Calculated properties

| formula | space group | system | theory | remark | effective mass of electrons [m_0] | experimental value |
|---|---|---|---|---|---|---|
| GeSnBr2I2 | R3m | +2.4% strain applied along the [1-100] axis | PBE | - | 0.38 | - |
| Sn3Si3N8 | Pm | - | PBEsol | - | 0.29 | - |
| SnGe3S4 | Pm | - | rev-vdW-DF2 | doubtful | 0.25 | - |
| LaBiAl2O6 | R32 | +1.12% shear strain between [1-100] and [0001] | PBE | doubtful: the cells may differ in a second way, such as a distortion that only some of them made, so their differences needn't come from the stated change | 0.36 | - |
| TiZrSn2O6 | Fm-3m | - | r2SCAN | - | 0.26 | - |
| TiHfPb2O6 | Fm-3m | - | PBEsol | doubtful | 0.77 | - |
| PbCs2F6 | Fm-3m | under an applied pressure of 2 GPa | r2SCAN | - | 1.03 | - |
| ZrSSe | - | sheet, on the lattice of SnSSe | PBEsol | - | 0.44 | - |
| TiO2 | P4_2/nmc | - | GLLB-SC | - | 1.03 | TiO2 (anatase, I41/amd): electron mass 1 m_e (single crystal) |
| Al3B4N7 | Cm | under an applied pressure of 4 GPa | GLLB-SC | - | 0.62 | - |
| Sc2F3Cl3 | P-6m2 | - | BLYP | - | 1.54 | - |
| ScGe2TaO6 | Pmm2 | - | PBEsol | - | 0.45 | - |
| ScNaF4 | P-6 | +2% biaxial (11-20) strain at constant perpendicular cell length | r2SCAN | doubtful | 7.87 | - |
| vacancy-ordered double perovskite PtCs2Cl6 | Fm-3m | - | PBEsol | - | 0.83 | - |
| beta-tridymite SiO2 | - | +2% biaxial (0001) strain at constant perpendicular cell length | PBEsol | - | 0.56 | SiO2 (amorphous): electron mass 0.5 m_e (film, tunnelling effective mass, thermally grown thin oxide, Fowler-Nordheim tunnelling) |
| BeBrCl | Ima2 | - | r²SCAN+D3(BJ) | - | 0.56 | - |
| In2ClBr | - | sheet | GLLB-SC | - | 0.37 | - |
| Sn2Pb3Se2Te3 | I4mm | -3% strain applied along the [110] axis | PBE | doubtful: the gap is so narrow that the bands may be inverted | 0.17 | - |
| α-AlF3 | R-3c | constrained to the GaF3 lattice | PBEsol | - | 0.53 | - |
| Ba2ZrSnO6 | P4/mmm | -0.5% uniaxial strain along [100] | PBEsol | - | 0.31 | - |
| GeSiO4 | C2 | uniaxial [001] strain of +4.5%, laterally clamped | r2SCAN | - | 0.60 | - |
| LiCs2SbI6 | Fm-3m | under biaxial strain of +1.5% in the (001) plane | LDA | - | 0.33 | - |
| NiAs-type MgTe | P63/mmc | - | revPBE | - | 0.29 | - |
| RbAgO | P4/nmm | - | LDA | - | 0.51 | - |
| ZnSe | - | under biaxial strain of +2.4% in the (001) plane | r2SCAN | - | 0.12 | unstrained ZnSe (zincblende, F-43m): electron mass 0.145 m_e (300 K) |
| InScN2 | Pmn2_1 | - | WC | - | 0.34 | - |
| ZnSr2N2 | I4/mmm | under biaxial strain of -2% in the (100) plane | GLLB-SC | doubtful | 0.44 | - |
| TiSi2C3 | P3m1 | -2.25% biaxial (0001) strain at constant perpendicular cell length | mBJ | - | 0.53 | - |
| GeSi7C8 | R3m | - | PBE | - | 0.47 | - |
| ScIn2GaO6 | R3 | - | r²SCAN+D3(BJ) | - | 0.31 | - |
| GeTiO3 | Amm2 | - | PBE | doubtful | 1.58 | - |
| AlNaSi2O6 jadeite | - | - | PBE+D3(BJ) | - | 0.44 | - |